{"compound": "Ga3AlNSb3", "space_group": "R3m", "method": "vdW-DF-cx", "density of states within about 0.2 eV of the Fermi level [states/eV per atom]": 0.157}
{"compound": "Cs2TaI6", "space_group": "P-3m1", "method": "MACE-MPA-0 (machine-learned potential)", "remark": "without LO-TO splitting", "highest zone-center phonon frequency [cm⁻¹]": 140}